When MgLa₂Pt₃Zn₄ [C222, #21] is calculated with r²SCAN+SOC, the density of states within about 0.4 eV of the Fermi level is 0.498 states/eV per atom. When YNb2Fe2 [I4/mmm] is calculated with HSE06 hybrid DFT, the density of states within about 0.4 eV of the Fermi level is 0.498 states/eV per atom. When the Li_Zn defect in NbPd₅Zn [P4/mmm, #123] (sublattice concentration 1/4) is calculated with r2SCAN meta-GGA, the density of states within about 0.4 eV of the Fermi level is 0.322 states/eV per atom. When Ti₂CrTa₃C₆ [P1̄, #2] is calculated with r2SCAN meta-GGA, the density of states within about 0.4 eV of the Fermi level is 0.266 states/eV per atom, the spin polarisation near the Fermi level is 2.11 % and the largest spin moment on one atom is 2.299 μB. We ran r2SCAN meta-GGA on the Ta_Mo defect (site 1 of 3) in W₂Mo₅C₇ [P6̄m2, #187] (doped with 6.67% tantalum) and found that its density of states within about 0.4 eV of the Fermi level is 0.227 states/eV per atom. We ran DFT (PBEsol) on CrMn₂Si [Fm3̄m, #225] and found that its density of states within about 0.4 eV of the Fermi level is 0.884 states/eV per atom. When Mn₅Ir [P6̄2m, #189] is calculated with HSE03, the density of states within about 0.4 eV of the Fermi level is 0.934 states/eV per atom. We ran MS0 on Y₆BiSb₂O₆ [Fmmm, #69] (remark: doubtful) and found that its density of states within about 0.4 eV of the Fermi level is 0.139 states/eV per atom.